Computed values

Compound & Symmetry & measured & Method & Result \\
\hline
BeSnP2 & Pna21 & - & Boltzmann equation in r2SCAN & r2SCAN BTE coherent share of κ_lat at 300 K 0.27 %; ratio of maximum to minimum directional lattice thermal conductivity at 300 K from the Boltzmann transport equation with the r2SCAN functional 1.05; 300 K lattice thermal conductivity (LTC) in the lowest-κ direction from r2SCAN Boltzmann transport calculations 31.22 W/m-K; mean relative phonon linewidth at 300 K (BTE, r2SCAN) 0.28 %; average κL at 300 K (BTE, r2SCAN) 31.81 W/m-K; average lattice thermal conductivity at 300 K for a grain size of 20 nm (r2SCAN) 3.32 W/m-K \\
GdSiBO5 & P21/c & - & Boltzmann equation in r2SCAN & r2SCAN BTE coherent share of κ_lat at 300 K 6.84 %; mean relative phonon linewidth at 300 K (BTE, r2SCAN) 1.20 % \\
alpha-alumina & R-3c, rhombohedral & thermal conductivity = 0.29 W/(cm K) (ceramic, sintered) & Boltzmann equation in r2SCAN & r2SCAN BTE coherent share of κ_lat at 300 K 2.00 %; ratio of maximum to minimum directional lattice thermal conductivity at 300 K from the Boltzmann transport equation with the r2SCAN functional 1.10; 300 K lattice thermal conductivity (LTC) in the lowest-κ direction from r2SCAN Boltzmann transport calculations 34.67 W/m-K; mean relative phonon linewidth at 300 K (BTE, r2SCAN) 0.70 %; average κL (r2SCAN, 300 K) 35.8 W/m-K \\
α-boron oxide & P3_121, trigonal & B2O3 (amorphous): thermal conductivity = 0.58 W/(m K) (300 K) & Boltzmann equation in r2SCAN & r2SCAN BTE coherent share of κ_lat at 300 K 4.27 %; ratio of maximum to minimum directional lattice thermal conductivity at 300 K from the Boltzmann transport equation with the r2SCAN functional 2.16; 300 K lattice thermal conductivity (LTC) in the lowest-κ direction from r2SCAN Boltzmann transport calculations 5.08 W/m-K; mean relative phonon linewidth at 300 K (BTE, r2SCAN) 1.13 %; average κL (r2SCAN, 300 K) 9 W/m-K \\